{"compound": "antiperovskite Nd3InC", "method": "r2SCAN, from the optical spectrum", "plasma energy of the free electrons [eV]": 1.59}
{"compound": "Ca2PtAuAs2", "space_group": "P-6m2, #187", "system": "wavelength: 633, thickness: 10", "method": "r2SCAN+rVV10, from the optical spectrum", "plasma energy of the free electrons [eV]": 4.01}
{"compound": "BaBi2Sb", "space_group": "P4/mmm, #123", "system": "wavelength: 532, thickness: 10", "method": "PBEsol, from the optical spectrum", "plasma energy of the free electrons [eV]": 6.32}
{"compound": "Hf4CN3", "space_group": "I4/mmm, #139", "system": "wavelength: 800, thickness: 10", "method": "PBEsol, from the optical spectrum", "plasma energy of the free electrons [eV]": 7.15}